## Ba3Zn4Ge2(110) surface [C2/m], 8.2 Å film
r2SCAN meta-GGA results
electronic DOS in a window of about ±0.2 eV centered on the Fermi energy: 0.592 states/eV per atom

## BaMgAg2In(100) surface [I-4m2], 4.5 Å film
HISS results
remark: doubtful
electronic DOS in a window of about ±0.2 eV centered on the Fermi energy: 0.343 states/eV per atom